Computed values

| compound | symmetry | case | theory | result |
|---|---|---|---|---|
| trigonal NiCo2Ru3 | P-3m1 | - | DFT (r2SCAN) | magnetization M 0.9 μB per atom |
| cubic Hg6Cr | Fm-3m | - | BLYP | near-Fermi-level density of states (DOS, window half-width ≈ 0.2 eV) 0.449 states/eV per atom; spin polarisation near the Fermi level 13.21 %; maximum spin magnetic moment on a single atom 3.806 μB |
| SnSi11 | R3 | +4.5% biaxial strain in the (0001) plane, other dimensions held | GFN1-xTB (tight binding) | strain energy 47.56 meV atom⁻¹; average in-plane stress (tensile positive) 6.481 GPa |
| trigonal MnCrP2 | P-3m1 | - | revPBE | magnetization M 0.3 μB per atom |